Calculated properties

Q: What does r²SCAN+rVV10 give for SiCl4 on mixed Cl/NH-terminated β-Si3N4(0001), 6.0 Cl and 6.0 NH per nm² (undissociated, 0.67 molecules/nm²)?
A: The minimum nonbonded Cl(ads)···Cl(surf) distance is 3.60 Å and the largest Si-Cl bond length change upon adsorption is 0.001 Å.